Q: What does HSE give for a Sb atom occupying a Pb lattice site (site 2 of 3) in ordered PbS0.75Te0.25 [Cm] (12.5% Sb)?
A: The calculated widest gap near the Fermi level is 0.366 eV and the calculated gap between filled and empty levels is 0.000 eV.